{"formula": "vacuum-separated Hf0.5Zr0.5O2 (101) slab containing 6 cation planes and constructed from the tetragonal structure (space group P42/nmc)", "case": "indexed on a 3.6 × 3.6 × 5.2 Å cell, Hf and Zr in alternate planes, bare, doped with 1 La for Hf and 1 interstitial H per 45 Å² cell, dopants in the middle layers", "xc": "one-shot HSE06 on r2SCAN+rVV10 orbitals and geometries", "remark": "not checked against measurements; the doped film is only metastable; the k-mesh can miss a band edge", "surface ionization potential on the side where the vacuum level lies higher [eV]": 7.88, "IP (surface with the lower vacuum level) [eV]": 7.51, "χ (face with higher E_vac) [eV]": 2.56, "EEA on the low-vacuum-level side of the slab [eV]": 2.19, "theoretical Eg (counting any surface states) [eV]": 5.32}
{"formula": "Zn grown pseudomorphically on Ag(110)", "case": "3 ML", "xc": "r2SCAN+rVV10", "remark": "two layers have merged into one denser, buckled layer", "work function [eV]": 4.24, "shortest bond from the contact layer to a substrate Ag atom [angstrom]": 2.60, "Bader charge q per atom, first atomic layer [e]": 0.15, "magnitude of the Hirshfeld spin population N↑ − N↓ per atom in the top layer [Bohr magnetons]": 0.00}